mullite-type LaMn2O5 by r²SCAN+U => rms displacement at 298 K (O, a) 0.082 Å, rms displacement at 298 K (O, b) 0.072 Å, rms displacement at 298 K (O, c) 0.068 Å
Sr3Fe2ZrO9 [#164] by r²SCAN+U (remark: has imaginary modes) => most imaginary phonon frequency -86 cm-1
BaFe2(PO4)2 [P1] by r²SCAN+U and HSE06 (remark: signs depend on the cell's orientation) => piezoelectric strain coefficient (d21) -0.6 pC/N, piezoelectric strain coefficient (d22) 0.4 pC/N, piezoelectric strain coefficient (d23) -0.4 pC/N, piezoelectric strain coefficient (d24) -7.5 pC/N, piezoelectric strain coefficient (d25) -0.5 pC/N, piezoelectric strain coefficient (d26) 5.2 pC/N
In2SbP [#122], hole carriers by HSE06 + spin-orbit coupling => highest power factor over relaxation time (with a coefficient of at least 100 microvolt per K, 300 K) 5.3 ×10¹⁰ W/(m K² s), highest power factor over relaxation time (with a coefficient of at least 100 microvolt per K, 600 K) 19 ×10¹⁰ W/(m K² s), highest power factor over relaxation time (with a coefficient of at least 100 microvolt per K, 900 K) 42 ×10¹⁰ W/(m K² s)
AgCuF6 [R-3], at 600 K by r2SCAN meta-GGA => lattice thermal conductivity 4.3 W/(m K), isotopically pure lattice thermal conductivity 4.4 W/(m K), lattice thermal conductivity in 100 nm grains 3.6 W/(m K), lattice thermal diffusivity 1.4 mm²/s, isochoric heat capacity 3.17 MJ/(m³ K), heat capacity weighted anharmonic linewidth percent of frequency 4.5
WMoSeS3 [#156], hole carriers by r²SCAN + spin-orbit coupling (remark: The undoped crystal's own electrons and holes change the coefficient by 10 μV/K or more up to 10¹⁹ per cm³ at 900 K, and the second set's often at heavier doping and lower temperature too. Those values hang on the gap, and on giving electrons and holes the same relaxation time. r2SCAN usually makes a gap too narrow. HSE06 gives these bands a gap of 1.08 eV) => highest power factor over relaxation time (300 K) 4.0 ×10¹⁰ W/(m K² s), highest power factor over relaxation time (600 K) 12 ×10¹⁰ W/(m K² s), highest power factor over relaxation time (900 K) 24 ×10¹⁰ W/(m K² s)
Ag5(BF4)F4 [#82] by r2SCAN meta-GGA (remark: without LO-TO splitting) => highest zone-center phonon frequency 1046 cm⁻¹
SnGeSe4 [P-42c] by r²SCAN+rVV10 => isochoric specific heat at 298 K 0.279 J/(g K)
Sr2GaVO6 [Fm-3m] by r2SCAN meta-GGA (remark: without LO-TO splitting) => highest zone-center phonon frequency 818 cm⁻¹
LaBiS3 [#11], calculated at 600 K by r²SCAN+rVV10 => lattice thermal conductivity (a) 0.79 W/(m K), lattice thermal conductivity (b) 1.4 W/(m K), lattice thermal conductivity (c) 1.1 W/(m K)
Sr6HoSc(BO3)6 [#148], calculated at 600 K by r2SCAN meta-GGA => cubic forces at classical thermal displacements percent of harmonic 19, four phonon percent of heat carrying phonons scattering 23, tunnelling percent of conductivity 50
forsterite (Mg2SiO4) [#62], hole carriers by r²SCAN + spin-orbit coupling => Seebeck coefficient at 900 K (doping 1e+18 per cm³) 757 μV/K, Seebeck coefficient at 900 K (doping 1e+19 per cm³) 559 μV/K, Seebeck coefficient at 900 K (doping 1e+20 per cm³) 361 μV/K, Seebeck coefficient at 900 K (doping 1e+21 per cm³) 170 μV/K
beta-Ba(OH)2, electrons in the conduction band by r²SCAN + spin-orbit coupling => highest power factor over relaxation time (300 K) 2.7 ×10¹⁰ W/(m K² s), highest power factor over relaxation time (600 K) 7.4 ×10¹⁰ W/(m K² s), highest power factor over relaxation time (900 K) 13 ×10¹⁰ W/(m K² s)
GaPTeSe3 [#1] by r²SCAN+rVV10 and r²SCAN (remark: signs depend on the cell's orientation) => piezoelectric stress coefficient (e21) 0.17 C/m², piezoelectric stress coefficient (e22) 0.08 C/m², piezoelectric stress coefficient (e23) 0.01 C/m², piezoelectric stress coefficient (e24) 0.03 C/m², piezoelectric stress coefficient (e25) 0.14 C/m², piezoelectric stress coefficient (e26) 0.05 C/m²
tetragonal TlInTe2 [I4/mcm], at 300 K by r²SCAN+rVV10 => median speed (heat carriers along the worst direction) 0.87 km/s, median lifetime (heat carriers along the worst direction) 8.1 ps
ilmenite-type CoMnO3, calculated at 600 K by r²SCAN+U => frequency below which heat is carried (50%) 95 cm-1, frequency below which heat is carried (90%) 221 cm-1
FeV2O6 [C2/c] by r²SCAN+U => calculated band gap 1.30 eV
Sn3(P2O7)2 [#14] by r2SCAN meta-GGA => rms displacement at 298 K (O, a) 0.118 Å, rms displacement at 298 K (O, b) 0.121 Å, rms displacement at 298 K (O, c) 0.122 Å
KScO2 [R-3m] by r2SCAN meta-GGA => highest polar longitudinal frequency 615 cm-1
Y2Ti4O11 [#15], calculated at 600 K by r2SCAN meta-GGA => cubic forces at classical thermal displacements percent of harmonic 20, four phonon percent of heat carrying phonons scattering 21, tunnelling percent of conductivity 59
LiCaBi [Pnma] by r²SCAN+rVV10 => rms displacement along one axis at 298 K (Li) 0.137 Å, rms displacement along one axis at 298 K (Ca) 0.112 Å, rms displacement along one axis at 298 K (Bi) 0.099 Å
SrAg2Si2 [#139] by r2SCAN meta-GGA => mean on site force constant (Sr) 80 N/m, mean on site force constant (Ag) 62 N/m, mean on site force constant (Si) 116 N/m
Li2Ga2GeS6 [Fdd2], at 300 K by r2SCAN meta-GGA => cubic forces at classical thermal displacements percent of harmonic 18, four phonon percent of heat carrying phonons scattering 11, tunnelling percent of conductivity 25
PbZr3O4F6 [#225] by r2SCAN meta-GGA => mean on site force constant (Pb) 77 N/m, mean on site force constant (Zr) 371 N/m, mean on site force constant (O) 219 N/m, mean on site force constant (F) 114 N/m